Calculated properties

Crystal	Symmetry	System	Theory	Remark	Result
Y4AsP2Se	#10	+1.5% biaxial strain in the (001) plane, other dimensions held	r²SCAN	-	mean density of states in a window of roughly ±0.2 eV centred on E_F 0.216 states/eV per atom; strain energy E_s 6.681 meV per atom; avg. in-plane stress (+ = tension) 2.918 GPa
Au2AgAl	P4/mmm	-	optB88-vdW	-	mean density of states in a window of roughly ±0.2 eV centred on E_F 0.260 states/eV per atom
VS (vanadium(II) sulfide)	#187	on the lattice of TiS	optB88-vdW	-	mean density of states in a window of roughly ±0.2 eV centred on E_F 0.956 states/eV per atom; ⟨v_F⟩ 2.843 10⁵ m/s
MgFeGa	#107	-	optB88-vdW	not the ground state	mean density of states in a window of roughly ±0.2 eV centred on E_F 0.820 states/eV per atom; ⟨v_F⟩ 1.575 10⁵ m/s; spin polarization near the Fermi level -47.82 %; maximum spin magnetic moment on a single atom 0.653 Bohr magnetons